DFT results

Formula; Space group; System; Method; Remark; Result
monoclinic HfO2; P21/c; Rh on Hf's site, charge +2, spin 3/2, about C1 symmetry, nucleus: O with 3 Hf at 2.05 to 2.12 Å, 5.18 Å from the atom with the most spin; r2SCAN on HSE06 geometries; "a lower, rearranged state exists; the sign means little, as η is near 1"; ¹⁷O NQCC -0.93 MHz
alpha-Al₂O₃; -; nearest-neighbor V_Al–Ga_Al pair, charge 0, spin 3/2, about C1 symmetry, nucleus: O with 3 Al at 1.85 to 2.06 Å and 1 Ga at 2.05 Å, 2.34 Å from the atom with the most spin; r2SCAN on HSE06 geometries; "a state with opposed spins is lower; the ground state is unsure"; "¹⁷O NQCC 3.29 MHz; spin density integrated over the atom's Voronoi cell 0.145 electrons"
HfZrO4; Pc; La on Hf's site next to a vacancy of O, polar orthorhombic phase, Hf and Zr in alternate (001) planes, charge -2, spin 1/2, on the O site with 2 Hf and 1 Zr at a mean 2.11 Å, about C1 symmetry, nucleus: O with 2 Zr at 2.04 to 2.12 Å and 1 Hf at 2.07 Å, 6.22 Å from the atom with the most spin; r2SCAN on HSE06 geometries; -; "¹⁷O NQCC 1.18 MHz; spin density integrated over the atom's Voronoi cell 0.043 electrons"
monoclinic ZrO₂; P2₁/c, no. 14; nearest-neighbor Nb_Zr–Mg_Zr pair, charge -2, spin 1/2, about C1 symmetry, nucleus: O with 1 Nb at 2.01 Å and 2 Zr at 2.09 to 2.14 Å, 2.01 Å from the atom with the most spin; r2SCAN on HSE06 geometries; the sign means little, as η is near 1; ¹⁷O NQCC -1.32 MHz